Relaxed structures from a DFT study of an O vacancy holding one H in amorphous In-Ga-Sn oxide (In:Ga:Sn = 4:1:1)

They can include metastable forms and reference structures, such as a clean host or a free molecule. Learned potentials proposed many of the starting structures, and made any amorphous part.

A periodic cell (Ga10HIn40O94Sn10, charge +1), relaxed in HSE06:
155
Lattice="12.5766 0 0 0 12.5766 0 0 0 12.5766" pbc="T T T"
H 7.569 11.883 0.004
O 3.418 4.068 0.186
Ga 5.213 7.189 0.421
Sn 1.063 0.426 0.663
O 0.842 2.715 0.738
In 10.161 5.392 0.845
O 8.767 7.31 0.935
O 10.831 9.913 0.887
O 10.368 3.318 1.169
O 7.399 4.561 1.239
Ga 0.84 7.082 1.168
O 6.326 8.45 1.236
In 2.175 9.838 1.234
O 11.675 0.683 1.347
O 2.89 0.823 1.342
O 8.275 1.452 1.293
O 5.338 1.905 1.263
O 11.55 6.825 1.32
O 5.197 11.366 1.29
In 5.288 3.992 1.462
Sn 1.863 4.298 1.548
O 5.244 6.107 1.957
O 2.263 6.192 2.069
In 10.336 8.303 2.063
O 1.091 11.43 2.078
Ga 5.43 9.777 2.19
Sn 7.66 12.156 2.221
In 7.441 6.494 2.318
O 0.865 8.534 2.345
In 11.438 11.287 2.265
O 3.688 9.091 2.44
In 11.866 2.514 2.502
In 4.498 0.489 2.647
In 8.566 3.205 2.575
O 3.413 3.677 2.699
O 9.301 5.263 2.856
O 0.277 4.39 2.979
O 9.327 11.746 3.373
In 3.659 6.586 3.545
O 8.859 8.093 3.516
O 6.429 0.391 3.593
O 0.858 1.641 3.604
O 11.154 9.48 3.675
O 10.127 2.202 3.857
O 6.891 3.289 3.872
O 5.817 9.865 3.971
O 11.828 12.07 4.132
In 1.312 12.156 4.134
O 3.439 11.967 4.151
O 7.041 6.454 4.393
In 0.343 8.463 4.353
Ga 3.501 3.492 4.527
In 3.729 9.877 4.547
In 9.431 6.312 4.626
In 9.316 9.896 4.622
O 4.562 5.006 4.743
Sn 10.189 0.355 4.829
O 1.817 6.629 4.835
O 11.543 6.694 4.762
O 4.206 1.855 4.905
Sn 0.338 5.224 4.879
O 4.281 7.878 5.039
O 1.641 10.044 4.959
In 6.432 1.554 5.34
O 1.871 3.888 5.345
Sn 6.528 4.711 5.258
In 6.274 8.233 5.406
In 0.54 2.316 5.522
O 11.55 3.882 5.772
O 8.718 4.507 5.78
O 8.651 1.387 5.925
O 7.799 9.473 5.878
Ga 9.821 2.972 6.065
O 9.715 11.409 6.074
O 1.451 0.473 6.155
O 11.341 1.321 6.231
In 3.637 0.235 6.271
O 9.263 7.152 6.486
O 0.234 8.451 6.485
O 6.174 3.252 6.577
O 3.448 10.698 6.736
O 5.667 0.264 6.849
In 2.468 6.319 6.922
O 0.417 5.68 7.056
O 6.454 5.79 7.051
In 11.323 7.24 7.101
Sn 1.629 9.713 7.124
O 0.095 10.979 7.398
O 2.902 8.207 7.514
O 3.498 4.637 7.585
In 8.719 12.483 7.622
Sn 12.532 0.448 7.676
In 8.532 5.544 7.726
O 6.106 8.577 7.725
O 0.626 2.51 7.847
In 8.308 8.921 7.778
O 9.868 3.136 8.028
O 10.414 8.887 8.126
In 11.832 4.179 8.157
Sn 5.51 4.358 8.191
O 3.159 0.764 8.346
In 4.471 9.731 8.282
Ga 11.122 10.531 8.358
In 2.731 2.827 8.457
O 10.518 5.869 8.506
O 10.698 12.402 8.452
O 7.597 1.157 8.843
O 8.338 10.773 8.762
In 5.419 0.759 8.931
O 4.82 2.741 9.027
O 8.101 7.228 9.121
O 7.502 4.286 9.171
Ga 8.505 2.687 9.286
O 2.096 9.959 9.336
O 0.566 0.119 9.497
In 6.081 7.397 9.613
O 4.645 11.412 9.591
O 5.059 5.612 9.708
O 4.521 8.628 10.029
In 2.466 11.991 9.999
O 12.381 4.51 10.147
O 2.023 6.732 10.116
In 9.909 7.071 10.235
O 11.339 10.517 10.172
O 2.43 3.544 10.364
Ga 0.43 6.09 10.842
O 11.833 7.484 10.788
Sn 2.713 8.561 10.836
In 8.743 10.797 10.783
Ga 11.713 12.322 10.751
In 3.432 5.285 10.978
O 11.616 1.638 11.131
O 5.047 0.811 11.193
O 8.51 2.608 11.171
In 0.64 2.863 11.152
O 9.332 8.804 11.317
O 6.889 9.729 11.399
O 2.033 1.011 11.454
In 7.489 4.734 11.5
O 9.42 5.455 11.485
O 9.976 12.257 11.571
O 6.63 6.831 11.723
In 5.273 11.125 11.669
O 7.272 12.245 11.729
In 11.881 9.393 11.765
O 5.84 3.605 11.867
O 3.247 10.269 11.956
O 0.35 11.527 12.035
O 3.675 7.13 12.12
In 6.765 1.71 12.179
In 3.716 1.989 12.268
Ga 7.756 8.339 12.288
O 1.214 8.528 12.332
In 9.998 1.591 12.453
O 0.919 5.528 12.57

A periodic cell (Ga10HIn40O94Sn10, charge +1), relaxed in r2SCAN:
155
Lattice="12.5766 0 0 0 12.5766 0 0 0 12.5766" pbc="T T T"
O 0.912 5.572 0.005
O 3.422 4.01 0.293
Sn 1.056 0.528 0.731
O 0.818 2.753 0.747
In 10.29 5.396 0.798
O 8.913 7.208 0.891
O 10.843 9.921 0.909
Ga 3.985 7.113 0.958
In 2.097 10.027 0.964
O 10.397 3.308 1.138
Ga 0.851 7.192 1.098
O 8.335 1.403 1.234
O 5.404 1.924 1.207
O 7.371 4.473 1.198
O 5.06 11.405 1.161
O 11.646 0.709 1.387
O 2.899 0.925 1.437
O 11.637 6.831 1.435
In 5.293 3.997 1.504
Sn 1.841 4.359 1.54
O 6.866 8.692 1.48
O 3.869 8.851 1.559
O 2.475 6.359 1.883
O 5.199 6.163 2.001
Ga 5.402 9.82 2.012
Sn 7.697 12.084 2.019
In 10.374 8.305 2.09
O 1.131 11.495 2.112
In 7.401 6.414 2.15
O 0.973 8.667 2.237
H 7.531 8.858 2.189
In 11.459 11.292 2.295
In 11.873 2.567 2.519
In 8.613 3.161 2.513
In 4.565 0.45 2.637
O 3.402 3.965 2.83
O 9.326 5.237 2.787
O 0.326 4.475 2.967
O 9.369 11.734 3.308
O 8.779 8.179 3.417
O 6.511 0.384 3.478
O 0.88 1.673 3.583
O 11.168 9.452 3.719
O 6.907 3.204 3.779
In 3.642 6.357 3.791
O 5.685 10.054 3.755
O 10.148 2.23 3.89
In 1.359 12.168 4.15
O 3.471 12.006 4.16
O 11.87 12.056 4.179
O 7.112 6.361 4.263
In 0.421 8.476 4.29
In 9.425 6.332 4.535
Ga 3.528 3.473 4.614
O 1.735 6.718 4.597
In 9.219 9.894 4.605
In 3.87 9.947 4.694
Sn 10.191 0.323 4.817
O 11.525 6.701 4.798
O 4.277 1.853 4.874
O 4.668 4.914 4.909
Sn 0.398 5.279 4.943
O 4.428 7.914 4.871
O 1.737 10.037 4.921
Sn 6.677 4.618 5.177
In 6.504 1.492 5.279
O 1.896 3.898 5.374
In 0.549 2.328 5.514
O 8.783 4.498 5.731
In 6.302 7.85 5.707
O 11.597 3.902 5.78
O 7.648 9.413 5.829
O 8.667 1.372 5.915
Ga 9.873 2.95 6.02
O 9.653 11.376 6.066
O 1.499 0.512 6.157
O 11.341 1.325 6.226
In 3.678 0.29 6.276
O 9.227 7.206 6.401
O 0.298 8.441 6.468
O 6.292 3.239 6.576
O 3.514 10.755 6.71
O 5.728 0.268 6.823
O 6.52 5.877 6.865
In 11.306 7.294 7.026
O 0.455 5.703 7.086
Sn 1.663 9.739 7.085
O 3.042 8.254 7.339
O 0.1 11.015 7.298
O 3.485 4.639 7.589
In 8.741 12.498 7.647
Sn 12.566 0.461 7.687
In 8.568 5.595 7.683
In 2.356 6.38 7.686
O 6.151 8.556 7.819
In 8.32 9.005 7.763
O 0.645 2.515 7.863
O 9.884 3.131 8
In 11.827 4.172 8.138
Sn 5.546 4.44 8.078
O 10.428 8.923 8.102
In 4.534 9.77 8.248
O 3.23 0.794 8.358
O 10.556 5.89 8.438
Ga 11.19 10.536 8.354
In 2.766 2.836 8.479
O 10.734 12.392 8.464
O 8.315 10.814 8.812
In 5.458 0.825 8.906
O 7.62 1.184 8.86
O 4.888 2.848 9.031
O 7.525 4.341 9.099
O 8.164 7.268 9.072
Ga 8.504 2.736 9.247
O 2.106 9.972 9.177
O 0.659 0.138 9.504
O 5.106 5.81 9.474
O 4.736 11.445 9.527
O 1.829 6.861 9.755
In 6.186 7.582 9.864
O 4.47 8.685 9.998
O 12.433 4.478 10.118
O 11.679 10.484 10.106
In 2.528 11.95 10.059
In 9.902 7.02 10.212
O 2.511 3.62 10.38
Sn 2.647 8.54 10.665
Ga 0.503 6.046 10.803
Ga 11.823 12.279 10.767
O 11.794 7.358 10.892
In 8.581 10.886 10.887
In 4.023 4.94 11.008
O 5.048 0.881 11.118
O 11.672 1.611 11.124
In 0.709 2.843 11.118
O 8.473 2.624 11.156
O 9.418 8.874 11.313
O 6.819 9.5 11.269
O 9.555 5.339 11.428
O 2.043 1.061 11.49
In 7.555 4.744 11.494
O 10.065 12.197 11.525
In 5.344 11.128 11.584
O 6.873 6.76 11.688
In 11.694 9.299 11.724
O 3.15 10.449 11.695
O 5.728 3.784 11.764
O 3.629 6.912 11.799
O 7.22 12.13 11.886
In 6.805 1.606 12.104
O 0.429 11.558 12.136
O 1.225 8.526 12.2
In 3.744 1.944 12.321
Ga 7.849 8.255 12.27
In 10.045 1.543 12.427

A periodic cell (Ga10HIn40O94Sn10, charge +1), relaxed in HSE06:
155
Lattice="12.5766 0 0 0 12.5766 0 0 0 12.5766" pbc="T T T"
O 0.917 5.57 0.016
O 3.4 3.982 0.28
Sn 1.067 0.535 0.733
O 0.83 2.748 0.757
In 10.265 5.393 0.826
O 8.882 7.211 0.911
O 10.882 9.909 0.913
In 2.063 10.016 0.942
Ga 3.967 7.104 0.959
Ga 0.84 7.177 1.103
O 5.028 11.395 1.097
O 8.348 1.398 1.235
O 5.414 1.92 1.192
O 10.395 3.307 1.152
O 7.356 4.466 1.221
O 11.666 0.705 1.395
O 2.907 0.909 1.436
O 11.613 6.834 1.416
In 5.275 3.997 1.471
O 6.845 8.693 1.48
O 3.846 8.847 1.533
Sn 1.85 4.347 1.552
O 2.478 6.34 1.896
O 5.194 6.159 1.988
Ga 5.374 9.822 1.966
In 10.367 8.309 2.087
O 1.139 11.491 2.109
Sn 7.7 12.086 2.07
In 7.391 6.4 2.166
O 0.977 8.648 2.234
H 7.509 8.859 2.183
In 11.473 11.292 2.294
In 11.874 2.564 2.523
In 8.611 3.15 2.522
In 4.579 0.393 2.606
O 3.412 3.923 2.811
O 9.313 5.234 2.797
O 0.336 4.466 2.969
O 9.379 11.736 3.321
O 8.795 8.185 3.423
O 6.496 0.423 3.489
O 0.856 1.673 3.604
O 11.174 9.444 3.712
O 5.623 10.174 3.688
O 6.947 3.2 3.821
In 3.646 6.392 3.805
O 10.157 2.215 3.879
In 1.352 12.183 4.147
O 11.869 12.045 4.176
O 3.452 12.05 4.169
O 7.121 6.362 4.271
In 0.425 8.477 4.285
In 9.431 6.333 4.536
Ga 3.53 3.488 4.609
O 1.732 6.716 4.585
In 9.236 9.893 4.61
In 3.874 9.984 4.691
Sn 10.203 0.33 4.819
O 11.531 6.684 4.797
O 4.479 7.96 4.827
O 4.675 4.932 4.876
Sn 0.402 5.278 4.943
O 1.751 10.032 4.917
O 4.27 1.892 4.964
Sn 6.683 4.626 5.179
In 6.487 1.508 5.301
O 1.888 3.904 5.357
In 0.551 2.334 5.529
O 8.787 4.505 5.748
In 6.303 7.832 5.746
O 11.605 3.896 5.788
O 7.667 9.374 5.823
O 8.682 1.379 5.92
Ga 9.872 2.953 6.042
O 9.634 11.391 6.047
O 1.492 0.515 6.162
O 11.354 1.314 6.231
In 3.668 0.299 6.289
O 9.25 7.193 6.398
O 0.288 8.449 6.452
O 6.295 3.269 6.58
O 3.519 10.748 6.708
O 5.711 0.284 6.833
O 6.517 5.886 6.864
In 11.31 7.295 7.027
O 0.456 5.706 7.09
Sn 1.672 9.724 7.065
O 3.029 8.233 7.32
O 0.136 11.009 7.322
O 3.485 4.649 7.597
Sn 0.005 0.457 7.687
In 8.572 5.605 7.675
In 2.345 6.372 7.716
In 8.774 12.505 7.653
O 6.149 8.584 7.828
In 8.332 9.023 7.764
O 0.649 2.514 7.867
O 9.898 3.126 8.015
In 11.832 4.173 8.146
Sn 5.544 4.445 8.079
O 10.438 8.945 8.064
In 4.507 9.764 8.261
O 3.225 0.805 8.363
O 10.555 5.891 8.439
Ga 11.226 10.531 8.371
O 10.758 12.377 8.448
In 2.774 2.841 8.483
O 7.626 1.19 8.831
O 8.342 10.82 8.811
In 5.456 0.832 8.906
O 4.89 2.851 9.014
O 7.532 4.35 9.084
O 8.173 7.284 9.056
Ga 8.492 2.741 9.243
O 2.129 9.958 9.157
O 0.657 0.127 9.506
O 5.11 5.802 9.474
O 4.715 11.449 9.532
O 1.808 6.876 9.764
In 6.187 7.576 9.844
O 4.458 8.655 9.986
O 12.431 4.471 10.127
O 11.687 10.478 10.13
In 2.518 11.94 10.054
In 9.876 6.983 10.224
O 2.491 3.658 10.354
Sn 2.643 8.541 10.669
Ga 0.497 6.041 10.815
Ga 11.84 12.276 10.792
O 11.765 7.332 10.889
In 8.592 10.881 10.881
In 4.013 4.943 11.007
O 5.069 0.91 11.108
In 0.724 2.85 11.133
O 11.698 1.608 11.163
O 8.45 2.619 11.156
O 9.41 8.861 11.318
O 6.818 9.495 11.264
O 2.057 1.074 11.49
In 7.542 4.736 11.512
O 9.531 5.334 11.463
O 10.069 12.205 11.517
O 6.893 6.759 11.648
In 5.358 11.123 11.555
In 11.662 9.256 11.713
O 3.125 10.422 11.676
O 5.707 3.834 11.778
O 3.615 6.902 11.801
O 7.217 12.12 11.814
In 6.824 1.567 12.118
O 0.458 11.579 12.146
O 1.205 8.513 12.189
In 3.757 1.921 12.333
Ga 7.834 8.249 12.269
In 10.054 1.542 12.434

A periodic cell (Ga10HIn40O94Sn10, charge +1), relaxed in r2SCAN:
155
Lattice="12.5766 0 0 0 12.5766 0 0 0 12.5766" pbc="T T T"
O 3.458 4.107 0.166
Ga 5.203 7.202 0.463
Sn 1.074 0.457 0.665
O 0.839 2.728 0.723
In 10.191 5.386 0.808
O 8.813 7.297 0.916
O 10.818 9.92 0.905
O 10.379 3.304 1.132
O 8.306 1.395 1.249
O 5.385 1.884 1.24
O 7.421 4.54 1.229
Ga 0.864 7.101 1.167
In 2.17 9.878 1.227
O 11.659 0.694 1.337
O 2.91 0.86 1.32
O 11.582 6.822 1.314
O 6.343 8.489 1.254
O 5.197 11.432 1.255
In 5.325 3.974 1.431
Sn 1.886 4.313 1.521
Sn 7.664 12.062 1.901
O 5.27 6.107 1.978
O 2.287 6.212 2.068
In 10.368 8.29 2.086
Ga 5.409 9.842 2.115
O 1.08 11.454 2.085
In 7.472 6.495 2.314
In 11.402 11.301 2.284
O 0.871 8.558 2.351
O 3.716 9.133 2.45
In 11.873 2.527 2.491
In 8.593 3.16 2.528
In 4.492 0.559 2.662
O 3.439 3.679 2.681
O 9.346 5.222 2.83
O 0.301 4.404 2.967
O 9.315 11.703 3.279
O 6.454 0.197 3.541
O 8.83 8.031 3.482
O 0.885 1.643 3.569
In 3.697 6.565 3.553
O 11.108 9.465 3.724
O 6.902 3.159 3.828
O 10.12 2.198 3.859
O 5.828 10.19 3.906
H 6.114 11.139 3.991
O 3.445 11.962 4.145
In 1.312 12.149 4.13
O 11.822 12.068 4.158
O 7.101 6.335 4.383
In 0.328 8.481 4.365
Ga 3.522 3.487 4.507
In 9.46 6.255 4.611
In 3.733 9.877 4.589
In 9.162 9.851 4.57
O 4.605 4.984 4.747
Sn 10.127 0.301 4.79
O 4.256 1.835 4.814
O 11.57 6.699 4.763
Sn 0.386 5.232 4.871
O 1.879 6.642 4.854
O 4.48 7.946 4.896
O 1.634 10.049 4.959
Sn 6.58 4.592 5.212
In 6.475 1.48 5.278
O 1.909 3.869 5.354
In 0.529 2.314 5.49
O 11.567 3.891 5.738
O 8.733 4.454 5.769
In 6.295 7.78 5.821
O 8.628 1.361 5.911
O 7.654 9.337 5.856
Ga 9.861 2.925 6.022
O 9.585 11.353 6.037
O 1.454 0.483 6.139
In 3.645 0.257 6.248
O 11.297 1.318 6.195
O 9.253 7.135 6.464
O 0.284 8.41 6.522
O 6.172 3.225 6.593
O 3.464 10.729 6.709
O 5.7 0.23 6.809
O 6.467 5.837 6.956
In 2.428 6.348 7.003
O 0.423 5.664 7.06
In 11.32 7.24 7.09
Sn 1.624 9.748 7.134
O 0.044 10.989 7.314
O 2.984 8.255 7.38
O 3.513 4.682 7.608
In 8.682 12.475 7.62
Sn 12.512 0.452 7.651
In 8.567 5.529 7.727
O 0.622 2.513 7.823
In 8.315 8.972 7.793
O 6.126 8.558 7.855
O 9.877 3.123 8.002
O 10.407 8.879 8.14
In 11.829 4.165 8.155
Sn 5.524 4.405 8.198
O 3.189 0.778 8.318
In 4.463 9.739 8.268
In 2.74 2.841 8.435
Ga 11.12 10.528 8.357
O 10.678 12.393 8.428
O 10.54 5.868 8.503
O 8.311 10.794 8.81
In 5.415 0.775 8.901
O 7.587 1.156 8.864
O 4.827 2.775 9.028
O 7.51 4.283 9.127
O 8.118 7.225 9.12
Ga 8.525 2.681 9.261
O 2.071 9.968 9.279
O 0.601 0.13 9.461
O 4.651 11.404 9.56
O 5.144 5.684 9.721
In 6.148 7.551 9.828
O 4.413 8.592 9.975
In 2.485 11.988 10.03
O 2.009 6.739 10.072
O 11.515 10.505 10.122
O 12.368 4.503 10.151
In 9.908 7.109 10.225
O 2.453 3.583 10.343
Ga 11.76 12.308 10.723
Ga 0.43 6.079 10.831
O 11.834 7.477 10.791
Sn 2.661 8.582 10.835
In 3.473 5.324 10.942
In 8.591 10.885 10.883
O 5.041 0.802 11.125
O 11.636 1.632 11.074
O 8.545 2.602 11.142
In 0.668 2.854 11.121
O 6.771 9.502 11.219
O 9.348 8.884 11.34
O 2.052 1.053 11.431
O 9.43 5.454 11.447
In 7.5 4.7 11.488
O 10.024 12.234 11.53
In 5.318 11.145 11.643
O 5.861 3.534 11.83
O 6.652 6.779 11.828
In 11.819 9.388 11.77
O 3.23 10.323 11.922
O 0.398 11.549 12.03
O 7.235 12.103 11.968
In 6.808 1.602 12.094
O 3.674 7.161 12.132
In 3.763 2.022 12.223
Ga 7.787 8.337 12.314
O 1.198 8.546 12.339
In 10.039 1.564 12.422
O 0.947 5.545 12.557

A periodic cell (Ga10HIn40O94Sn10, charge +1), relaxed in HSE06:
155
Lattice="12.5766 0 0 0 12.5766 0 0 0 12.5766" pbc="T T T"
O 0.929 5.548 0.008
O 3.448 4.085 0.143
Ga 5.209 7.197 0.456
Sn 1.068 0.448 0.661
O 0.855 2.732 0.723
In 10.197 5.383 0.835
O 8.782 7.312 0.934
O 10.848 9.912 0.913
O 10.382 3.302 1.133
O 8.305 1.401 1.237
O 5.367 1.889 1.24
Ga 0.855 7.096 1.19
O 6.314 8.505 1.236
In 2.162 9.869 1.233
O 5.165 11.444 1.234
O 11.676 0.688 1.339
O 2.889 0.854 1.339
O 7.414 4.529 1.255
O 11.566 6.824 1.34
In 5.316 3.978 1.402
Sn 1.891 4.316 1.518
Sn 7.683 12.069 1.932
O 5.279 6.103 1.967
O 2.295 6.206 2.076
In 10.348 8.298 2.079
Ga 5.395 9.862 2.096
O 1.079 11.446 2.083
In 7.475 6.473 2.322
In 11.408 11.302 2.288
O 0.884 8.544 2.371
In 11.879 2.521 2.485
In 8.6 3.148 2.531
O 3.706 9.17 2.454
In 4.497 0.536 2.651
O 3.442 3.694 2.668
O 9.341 5.218 2.837
O 0.314 4.391 2.967
O 9.329 11.706 3.29
O 8.848 8.028 3.495
O 6.446 0.21 3.552
O 0.86 1.632 3.583
In 3.703 6.539 3.564
O 11.103 9.461 3.718
O 10.133 2.172 3.829
O 6.946 3.15 3.863
O 5.816 10.214 3.886
H 6.097 11.159 3.97
O 3.431 11.963 4.147
In 1.306 12.151 4.126
O 11.822 12.052 4.162
O 7.108 6.331 4.385
In 0.311 8.484 4.367
Ga 3.525 3.48 4.493
In 9.475 6.256 4.61
In 3.73 9.877 4.574
In 9.175 9.851 4.578
O 4.624 4.966 4.728
Sn 10.139 0.309 4.788
O 4.253 1.833 4.815
O 11.587 6.683 4.752
Sn 0.388 5.218 4.866
O 1.889 6.607 4.865
O 4.496 7.95 4.869
O 1.639 10.034 4.961
Sn 6.599 4.594 5.212
In 6.472 1.489 5.286
O 1.907 3.855 5.337
In 0.526 2.312 5.495
O 11.574 3.877 5.725
O 8.743 4.46 5.787
In 6.289 7.779 5.825
O 8.648 1.372 5.912
O 7.68 9.296 5.857
O 9.565 11.372 6.018
O 1.451 0.482 6.137
Ga 9.864 2.929 6.052
In 3.641 0.25 6.239
O 11.308 1.308 6.197
O 9.288 7.115 6.461
O 0.271 8.413 6.514
O 6.171 3.243 6.588
O 3.467 10.715 6.707
O 5.676 0.257 6.81
O 6.469 5.843 6.95
In 2.413 6.335 6.994
O 0.411 5.658 7.062
In 11.323 7.239 7.102
Sn 1.632 9.733 7.117
O 0.079 10.983 7.338
O 2.964 8.238 7.375
Sn 12.524 0.448 7.645
O 3.511 4.688 7.599
In 8.715 12.484 7.624
In 8.569 5.551 7.726
O 0.621 2.515 7.822
In 8.31 8.993 7.804
O 6.117 8.575 7.852
O 9.899 3.12 8.017
O 10.404 8.9 8.11
In 11.835 4.171 8.178
Sn 5.523 4.412 8.185
O 3.184 0.796 8.303
In 4.442 9.736 8.283
In 2.741 2.853 8.43
Ga 11.151 10.521 8.369
O 10.701 12.377 8.409
O 10.538 5.878 8.521
O 7.589 1.171 8.823
O 8.319 10.809 8.807
In 5.413 0.791 8.897
O 4.826 2.785 9.003
O 7.516 4.298 9.11
O 8.12 7.246 9.117
Ga 8.515 2.693 9.252
O 2.101 9.972 9.279
O 0.596 0.135 9.456
O 4.633 11.418 9.561
O 5.133 5.682 9.703
In 6.142 7.543 9.817
O 4.404 8.568 9.961
In 2.488 12.012 9.981
O 1.994 6.751 10.107
O 11.529 10.499 10.133
O 12.363 4.508 10.171
In 9.89 7.107 10.249
O 2.422 3.608 10.314
Ga 11.767 12.306 10.734
O 11.807 7.473 10.827
In 3.468 5.321 10.925
Ga 0.42 6.086 10.857
Sn 2.674 8.58 10.854
In 8.579 10.89 10.878
O 5.022 0.83 11.118
O 11.659 1.625 11.11
O 8.539 2.599 11.13
In 0.672 2.862 11.135
O 6.754 9.507 11.216
O 9.32 8.888 11.343
O 2.052 1.041 11.434
In 7.518 4.694 11.514
O 9.423 5.468 11.486
O 10.019 12.243 11.509
In 5.316 11.153 11.635
O 5.891 3.54 11.842
O 6.651 6.777 11.815
In 11.836 9.391 11.776
O 3.25 10.273 11.949
O 7.21 12.124 11.878
O 0.395 11.548 12.038
In 6.796 1.597 12.093
O 3.687 7.138 12.118
In 3.746 1.989 12.261
Ga 7.762 8.344 12.315
O 1.197 8.541 12.349
In 10.031 1.567 12.41
